near-interface dangling-bond defect on a Si atom bonded to three C atoms, in SiO$_{2}$ on the polar (0001)/(000-1) surfaces of 4H-SiC, 0.8 Å into the 4H-SiC from interface 1, the Si face, (0001), of 4H-SiC against SiO2, total charge 0, reaction: Si• + HCl → Si-Cl + H / RPBE + transition-state theory with a kT/h prefactor (remark: one path at one site in one model; the released atom ends up bonded, not free; the reactants have a lower arrangement; not checked against measurements) / log10 of the zero-point-corrected forward rate per second (at 125 °C): -3.5 / log10 of the zero-point-corrected forward rate per second (at 400 °C): 3.4
a Ga dangling bond (backed by three N) near the interface of Si3N4 on the polar faces of GaN, 0.6 Å into the GaN from interface 1, the Ga face, (0001), of GaN against Si3N4, total charge 0, reaction: Ga-H + H′2 → Ga-H′ + HH′ / r2SCAN+rVV10 + transition-state theory with a kT/h prefactor (remark: one path at one site in one model; not checked against measurements) / log10 of the zero-point-corrected forward rate per second (at 125 °C): -1.1 / log10 of the zero-point-corrected forward rate per second (at 400 °C): 4.9 / log10 of the zero-point-corrected reverse rate per second (at 125 °C): -1.1 / log10 of the zero-point-corrected reverse rate per second (at 400 °C): 4.9
vacant O site near the interface of the HfO$_{2}$/SiO$_{2}$ stack on the (110) face of Si, 0.5 Å into the amorphous SiO2 from interface 1, the upper (110) face of Si against SiO2, total charge 0, reaction: Si-Si + H2 → Si-H + H-Si / HISS + transition-state theory with a kT/h prefactor (remark: one path at one site in one model; not checked against measurements) / log10 of the zero-point-corrected forward rate per second (at 125 °C): -4.3 / log10 of the zero-point-corrected forward rate per second (at 400 °C): 2.9 / log10 of the zero-point-corrected reverse rate per second (at 125 °C): -13.4 / log10 of the zero-point-corrected reverse rate per second (at 400 °C): -2.4
a regular Ga-O bond near the interface of amorphous HfO2 on amorphous InGaZn4O7, 2.1 Å into the amorphous InGaZn4O7 from interface 1, total charge 0, reaction: Ga-O + H2 → Ga-H + H-O / HISS + transition-state theory with a kT/h prefactor (remark: one path at one site in one model; not checked against measurements) / log10 of the zero-point-corrected forward rate per second (at 125 °C): 9.3 / log10 of the zero-point-corrected forward rate per second (at 400 °C): 11.0
oxygen atom at a regular site near the amorphous SiO$_{2}$/amorphous InGaZnO$_{4}$ interface, 0.8 Å into the amorphous InGaZnO4 from interface 1, total charge +1, reaction: O-H → H on another O, sought towards the channel's middle / r2SCAN + transition-state theory with a kT/h prefactor (remark: one path at one site in one model; may include a change elsewhere in the stack; not checked against measurements) / log10 of the zero-point-corrected forward rate per second (at 125 °C): -1.7 / log10 of the zero-point-corrected forward rate per second (at 400 °C): 4.5 / log10 of the zero-point-corrected reverse rate per second (at 125 °C): 4.9 / log10 of the zero-point-corrected reverse rate per second (at 400 °C): 8.4
regular Si-Si bond site in the near-interface region of Si(001) with a nitrided SiO$_{2}$ dielectric, 1.2 Å into the Si from interface 1, total charge 0, reaction: Si-Si + HCl → Si-Cl + H-Si / r2SCAN+rVV10 + transition-state theory with a kT/h prefactor (remark: one path at one site in one model; a route with other bond changes is lower; more than one step, with one saddle converged; not checked against measurements) / log10 of the zero-point-corrected forward rate per second (at 125 °C): -6.2 / log10 of the zero-point-corrected forward rate per second (at 400 °C): 1.8 / log10 of the zero-point-corrected reverse rate per second (at 125 °C): -6.8 / log10 of the zero-point-corrected reverse rate per second (at 400 °C): 1.5
SiO$_{2}$ on Si$_{0.75}$Ge$_{0.25}$(001) strained to the silicon lattice, Si dangling bond (backed by two Si and one Ge, a centre of the Pb family) near the interface, 0.9 Å into the Si0.75Ge0.25 from interface 1, total charge 0, reaction: Si• + H2O → Si-OH + H / RPBE + transition-state theory with a kT/h prefactor (remark: one path at one site in one model; the released atom ends up bonded, not free; not checked against measurements) / log10 of the zero-point-corrected forward rate per second (at 125 °C): 3.2 / log10 of the zero-point-corrected forward rate per second (at 400 °C): 7.4
Si dangling-bond defect backed by Ge, O and Si, one each, near the interface of HfO$_{2}$/SiO$_{2}$ on Si$_{0.75}$Ge$_{0.25}$(001) strained to Si, 0.6 Å into the Si0.75Ge0.25 from interface 1, the upper (001) face of Si0.75Ge0.25 against SiO2, total charge 0, reaction: Si• + HF → Si-F + H / r2SCAN + transition-state theory with a kT/h prefactor (remark: one path at one site in one model; the released atom ends up bonded, not free; the reactants have a lower arrangement; not checked against measurements) / log10 of the zero-point-corrected forward rate per second (at 125 °C): 2.5 / log10 of the zero-point-corrected forward rate per second (at 400 °C): 7.0
a Si dangling bond (backed by three Si) near the interface of HfO2 on Si(001), 0.7 Å into the Si from interface 2, the lower (001) face of Si against HfO2, total charge 0, reaction: Si• + NH3 → Si-NH2 + H / LC-ωPBE + transition-state theory with a kT/h prefactor (remark: one path at one site in one model; the released atom ends up bonded, not free; more than one step, with one saddle converged; not checked against measurements) / log10 of the zero-point-corrected forward rate per second (at 125 °C): 2.2 / log10 of the zero-point-corrected forward rate per second (at 400 °C): 6.8 / log10 of the zero-point-corrected reverse rate per second (at 125 °C): -0.8 / log10 of the zero-point-corrected reverse rate per second (at 400 °C): 5.0
regular Si-O bond near the interface of Si4O5N2 on Si(001), 0.7 Å into the Si from interface 1, total charge 0, reaction: Si-O + H2 → Si-H + H-O / r2SCAN+rVV10 + transition-state theory with a kT/h prefactor (remark: one path at one site in one model; not checked against measurements) / log10 of the zero-point-corrected forward rate per second (at 125 °C): -2.4 / log10 of the zero-point-corrected forward rate per second (at 400 °C): 4.1 / log10 of the zero-point-corrected reverse rate per second (at 125 °C): -1.0 / log10 of the zero-point-corrected reverse rate per second (at 400 °C): 4.9
an O vacancy near the interface of amorphous Al2O3 on amorphous InGa3Zn2O8, 0.7 Å into the amorphous Al2O3 from interface 1, total charge 0, reaction: the O vacancy + H2 → 2 H on its cations / RPBE + transition-state theory with a kT/h prefactor (remark: one path at one site in one model; the reactants have a lower arrangement; not checked against measurements) / log10 of the zero-point-corrected forward rate per second (at 125 °C): 8.9 / log10 of the zero-point-corrected forward rate per second (at 400 °C): 10.8
oxygen atom at a regular site near the amorphous Al$_{2}$O$_{3}$/amorphous InGaZn$_{4}$O$_{7}$ interface, 2.6 Å into the amorphous InGaZn4O7 from interface 2, total charge +1, reaction: O-H → H on another O, sought towards the channel's middle / r2SCAN + transition-state theory with a kT/h prefactor (remark: one path at one site in one model; not checked against measurements) / log10 of the zero-point-corrected forward rate per second (at 125 °C): 0.8 / log10 of the zero-point-corrected forward rate per second (at 400 °C): 6.0 / log10 of the zero-point-corrected reverse rate per second (at 125 °C): 2.6 / log10 of the zero-point-corrected reverse rate per second (at 400 °C): 7.1
oxygen atom at a regular site near the amorphous HfO$_{2}$/amorphous InGa$_{3}$Zn$_{2}$O$_{8}$ interface, 1.7 Å into the amorphous InGa3Zn2O8 from interface 2, total charge +1, reaction: O-H → H on another O, sought towards the channel's middle / r2SCAN + transition-state theory with a kT/h prefactor (remark: one path at one site in one model; not checked against measurements) / log10 of the zero-point-corrected forward rate per second (at 125 °C): 8.6 / log10 of the zero-point-corrected forward rate per second (at 400 °C): 10.6 / log10 of the zero-point-corrected reverse rate per second (at 125 °C): 0.7 / log10 of the zero-point-corrected reverse rate per second (at 400 °C): 5.9